| Compound | Space group | System | Functional | Remark | Result |
|---|---|---|---|---|---|
| rhombohedral Si$_{3}$C | #160 | 10 GPa | vdW-DF2 | - | electronic density of states near the Fermi level (within about 0.2 eV) 0.130 states/eV per atom |
| YZrZn2 | Fm-3m | - | PBEsol+SOC | - | electronic density of states near the Fermi level (within about 0.2 eV) 1.099 states/eV per atom |
| NbRh2Zn | Fm-3m | - | rev-vdW-DF2 | - | electronic density of states near the Fermi level (within about 0.2 eV) 0.803 states/eV per atom; ⟨v$_{F}$⟩ 2.649 10⁵ m/s |
| tetragonal Mo-Ru-Ni compound Mo$_{2}$RuNi | #123 | - | PBEsol | - | electronic density of states near the Fermi level (within about 0.2 eV) 0.632 states/eV per atom; ⟨v$_{F}$⟩ 5.063 10⁵ m/s; G$_{VRH}$ 130.0 GPa; isotropic Young's modulus in the Voigt–Reuss–Hill (VRH) scheme 338.6 GPa; c$_{11}$ 375.9 GPa; c$_{12}$ 262.5 GPa |
| tetragonal La-Ga-Zn compound LaGa$_{6}$Zn | #123 | - | r2SCAN+SOC | - | electronic density of states near the Fermi level (within about 0.2 eV) 0.309 states/eV per atom |
| tetragonal vanadium niobium silicide (V$_{4}$NbSi$_{4}$) | #87 | - | r2SCAN+SOC | - | electronic density of states near the Fermi level (within about 0.2 eV) 0.715 states/eV per atom |
| tetragonal Au-Cu-In compound Au$_{2}$CuIn | #139 | - | HSE06 | - | electronic density of states near the Fermi level (within about 0.2 eV) 0.225 states/eV per atom; ⟨v$_{F}$⟩ 16.02 10⁵ m/s |
| NiCu2Zn | Fm-3m | - | PBEsol | - | electronic density of states near the Fermi level (within about 0.2 eV) 0.432 states/eV per atom; ⟨v$_{F}$⟩ 7.354 10⁵ m/s; polarization-averaged intraband plasma energy 7.514 eV; direction-averaged ρλ 6.642 10⁻¹⁶ Ω m² |
| tetragonal barium nickel arsenide (BaNi$_{2}$As$_{2}$) | #139 | fixed BaRu$_{2}$As$_{2}$ cell | rSCAN | - | electronic density of states near the Fermi level (within about 0.2 eV) 0.726 states/eV per atom |
| hexagonal La-Cu-Ga compound LaCu$_{2}$Ga$_{3}$ | #191 | - | HSE06 | - | electronic density of states near the Fermi level (within about 0.2 eV) 0.247 states/eV per atom |
| orthorhombic Ta$_{2}$NbAsP$_{2}$ | #38 | uniaxial strain ε = -3% along [001] | rev-vdW-DF2 | - | electronic density of states near the Fermi level (within about 0.2 eV) 0.150 states/eV per atom; E$_{strain}$ 9.676 meV/atom; uniaxial stress (+ tensile, − compressive) -6.250 GPa |
| rhombohedral La-Pd-Al compound LaPd$_{2}$Al | #166 | - | r2SCAN | - | electronic density of states near the Fermi level (within about 0.2 eV) 0.556 states/eV per atom; ⟨v$_{F}$⟩ 5.398 10⁵ m/s |
| cubic Cr-Co compound Cr$_{2}$Co | #227 | biaxially strained by -1.5% in the (111) plane | WC | doubtful: the average over energy may be far from the value at the Fermi level itself, and can even change the other way | electronic density of states near the Fermi level (within about 0.2 eV) 1.065 states/eV per atom |
| rock salt ScS | - | uniaxial [001] strain of -2.25%, laterally clamped | PBEsol | - | electronic density of states near the Fermi level (within about 0.2 eV) 0.488 states/eV per atom; ⟨v$_{F}$⟩ 7.679 10⁵ m/s; E$_{strain}$ 8.344 meV/atom; uniaxial stress (+ tensile, − compressive) -7.211 GPa |
| tetragonal Ti-Rh-Ni compound TiRhNi$_{2}$ | #139 | - | SCAN+rVV10 | - | electronic density of states near the Fermi level (within about 0.2 eV) 0.596 states/eV per atom; ⟨v$_{F}$⟩ 2.726 10⁵ m/s; degree of spin polarisation around E$_{F}$ -44.27 %; highest spin moment of any atom 0.491 μ_B |
| tetragonal Mg-Ni-Au compound Mg$_{2}$NiAu$_{4}$ | #139 | - | TM | - | electronic density of states near the Fermi level (within about 0.2 eV) 0.295 states/eV per atom |
| Nb5Cr | Cmmm | at 20 GPa | AM05 | - | electronic density of states near the Fermi level (within about 0.2 eV) 1.148 states/eV per atom |
| monoclinic Ti-Mo compound Ti$_{2}$Mo | #12 | - | LDA | - | electronic density of states near the Fermi level (within about 0.2 eV) 1.371 states/eV per atom; ⟨v$_{F}$⟩ 2.821 10⁵ m/s; polarization-averaged intraband plasma energy 4.995 eV; direction-averaged ρλ 7.238 10⁻¹⁶ Ω m² |
| hexagonal Ta-Zn compound Ta$_{5}$Zn | #189 | - | r2SCAN+SOC | - | electronic density of states near the Fermi level (within about 0.2 eV) 1.299 states/eV per atom |
| rhombohedral thallium gold antimonide (TlAu$_{2}$Sb) | #166 | - | LDA | - | electronic density of states near the Fermi level (within about 0.2 eV) 0.473 states/eV per atom; ⟨v$_{F}$⟩ 9.610 10⁵ m/s |
| cubic Mg-Pt-Ag compound Mg$_{2}$PtAg | #225 | - | SCAN+rVV10 | - | electronic density of states near the Fermi level (within about 0.2 eV) 0.289 states/eV per atom; ⟨v$_{F}$⟩ 11.00 10⁵ m/s |
| HfTa3CN3 | Pm-3m | - | LDA | - | electronic density of states near the Fermi level (within about 0.2 eV) 0.379 states/eV per atom |
| orthorhombic Ba-Pd-Bi compound BaPdBi$_{2}$ | #63 | - | optB88-vdW | - | electronic density of states near the Fermi level (within about 0.2 eV) 0.329 states/eV per atom |
| ZnNbPt2 | P4/mmm | on the lattice of MgNbPt2 | LDA | - | electronic density of states near the Fermi level (within about 0.2 eV) 0.380 states/eV per atom |
| hexagonal tin iron germanide (SnFe$_{3}$Ge$_{2}$) | #191 | - | BEEF-vdW | - | electronic density of states near the Fermi level (within about 0.2 eV) 0.875 states/eV per atom; degree of spin polarisation around E$_{F}$ -20.42 %; highest spin moment of any atom 1.804 μ_B |
| ZrHfN2 | P-6m2 | on the lattice of ZrMoN2 | LDA | - | electronic density of states near the Fermi level (within about 0.2 eV) 0.301 states/eV per atom; ⟨v$_{F}$⟩ 5.211 10⁵ m/s |
| rhombohedral Zr-Ta-Fe-Al compound ZrTaFeAl$_{3}$ | #160 | - | PBEsol | - | electronic density of states near the Fermi level (within about 0.2 eV) 0.817 states/eV per atom; degree of spin polarisation around E$_{F}$ -8.83 %; G$_{VRH}$ 97.82 GPa; isotropic Young's modulus in the Voigt–Reuss–Hill (VRH) scheme 239.9 GPa; c$_{11}$ 275.8 GPa; c$_{12}$ 80.92 GPa |
| orthorhombic Ta-Rh compound TaRh$_{2}$ | #65 | biaxially strained by -1.6% in the (001) plane | r2SCAN | - | electronic density of states near the Fermi level (within about 0.2 eV) 0.477 states/eV per atom; E$_{strain}$ 9.790 meV/atom; avg. in-plane stress (+ = tension) -6.787 GPa |
| cubic Hf-Ag-Zn compound HfAg$_{2}$Zn | #225 | - | PBEsol | - | electronic density of states near the Fermi level (within about 0.2 eV) 0.358 states/eV per atom; ⟨v$_{F}$⟩ 6.280 10⁵ m/s; G$_{VRH}$ 24.04 GPa; isotropic Young's modulus in the Voigt–Reuss–Hill (VRH) scheme 67.95 GPa; c$_{11}$ 136.4 GPa; c$_{12}$ 128.0 GPa |
| hexagonal strontium zinc silicide (SrZnSi) | #194 | - | r2SCAN-L | - | electronic density of states near the Fermi level (within about 0.2 eV) 0.184 states/eV per atom |
| tetragonal magnesium rhodium zinc silicide (Mg$_{2}$Rh$_{4}$ZnSi) | #123 | - | AM05 | - | electronic density of states near the Fermi level (within about 0.2 eV) 0.307 states/eV per atom |
| hexagonal vanadium lithium copper carbide (V$_{4}$LiCuC$_{2}$) | #187 | - | r2SCAN | doubtful: the average over energy may be far from the value at the Fermi level itself, and can even change the other way | electronic density of states near the Fermi level (within about 0.2 eV) 0.740 states/eV per atom |